Computed values

Compound & Symmetry & Case & Method & Average DOS within approximately ±0.4 eV of the Fermi level [states/eV per atom] \\
\hline
Hf$_{5}$Si$_{3}$ (hafnium silicide) & P6$_{3}$/mcm, no. 193 & Zn incorporated on the Si sublattice (ZnSi), site fraction 1/12 & r2SCAN-L & 0.489 \\